Calculated properties

- monoclinic HfO2 (space group P21/c), Ca on Hf's site next to Mg on Hf's site: r2SCAN (remark: the host may rearrange around Ca_Hf–Mg_Hf(-2)) metastable trap level Et − Ev (-/2-) 0.56 eV, metastable trap level Et − Ev (2-/3-) 1.19 eV
- monoclinic ZrO2 (space group P21/c), Sc on Zr's site next to interstitial H: HSE06 metastable trap level Et − Ev (-/2-) 3.29 eV, metastable trap depth Ec − Et (-/2-) 1.91 eV